DFT results

Q: What does PBE+U give for SrV2AgO6 (strontium vanadium silver oxide) (Cmmm, No. 65)?
A: The E_form is -2.25 eV atom⁻¹.

Task: estimate the GGA-PBEsol result for Al4P3As (I-42m).
Answer: B0 83 GPa

Q: What does GGA-PBEsol give for LaCo2BiO6 (R32) (on the lattice of LaTi2BiO6)?
A: The net magnetization is 0.31 μB/atom.

Task: estimate the LDA result for Ge2Si (I4/mmm, No. 139).
Answer: mean Fermi velocity ⟨vF⟩ 11.08 10⁵ m/s

Task: estimate the PBE+D3(BJ) result for Janus SnSSe (+3.6% [11-20] uniaxial strain).
Answer: mean atomic volume 24.3 Å³/atom

Q: What does GGA-PBE give for SnHfSrPbO6 (Pmmm, No. 47) (at 6 GPa) (remark: without LO-TO splitting)?
A: The highest-frequency Γ mode without LO–TO splitting is 823 1/cm.

Task: estimate the GGA-PBE result for Cd2BaCSe (P3m1, No. 156) (+2% (0001) biaxial strain).
Answer: lattice parameter a 4.361 Å, c-axis length 7.594 Å, D_calc 6.015 g/cm^3, ⟨dNN⟩ 2.614 Å, shortest center-to-vertex distance in the Se coordination polyhedron 2.872 Å and d_max from Se to its first coordination shell 2.872 Å

Q: What does GGA-PBEsol give for a sheet of WMo3Se12 (tungsten molybdenum selenide)?
A: The ⟨dNN⟩ is 2.378 Å, the thickness excluding van der Waals radii is 7.755 Å, the lattice parameter a is 4.774 Å, the length of lattice vector b is 9.729 Å and the average Se-site bond length (first coordination sphere) is 2.464 Å.

Task: estimate the LDA (VWN) result for NiFe (Pm-3m).
Answer: density of states within about 0.2 eV of the Fermi energy 1.623 states/eV per atom, mean Fermi velocity ⟨vF⟩ 2.304 10⁵ m/s, spin polarisation in the vicinity of the Fermi level -83.35 % and largest single-site spin moment (m_max) 2.620 μ_B
Experimentally, Fe0.5Ni0.5 (alloy, Fm-3m) has an ordered moment of 2.54 μB (single crystal, for Fe, 300 K, disordered, neutron scattering).

Q: What does GGA-PBEsol give for TlCu7O4 (thallium copper oxide) (P2/m, No. 10)?
A: The E_form is -0.42 eV atom⁻¹.

Q: What does LDA give for Mn2Pd3Ni3 intermetallic (P4mm, No. 99) (remark: doubtful: it includes the strain energy of another functional's geometry)?
A: The E_form is 0.00 eV atom⁻¹.

Task: estimate the r²SCAN result for Cs2AuCuO2 (cesium gold copper oxide) (C2/m, No. 12).
Answer: hole conductivity effective mass (directional harmonic mean) 0.585 m_0, modulus of rigidity (Hill average) 6.36 GPa, polycrystalline Young's modulus (Hill) 17.27 GPa, Poisson's ratio νH in the Hill approximation 0.358 and speed of sound (longitudinal, polycrystalline) 2.289 km s⁻¹

Q: What does r²SCAN give for OsSb2 (osmium diantimonide) (Pnnm, No. 58) (+1% [100] uniaxial strain)?
A: The hole conductivity effective mass (directional harmonic mean) is 0.437 m_0, the E_strained − E_unstrained is 1.471 meV/atom and the σ_uniaxial (tensile > 0) is 2.186 GPa.

Q: What does r²SCAN give for Be2Ti intermetallic (Fd-3m, No. 227) (at 9 GPa)?
A: The elastic tensor component C44 is 143.1 GPa and the largest single-site spin moment (m_max) is 0.835 μ_B.

Q: What does rev-vdW-DF2 give for CdPbSiTe4 (R3m, No. 160)?
A: The mean atomic volume is 30.1 Å³/atom.

Q: What does PBEsol+U give for HfVO4 (hafnium vanadium oxide) (P-4m2, No. 115)?
A: The calculated energy band gap is 0.00 eV.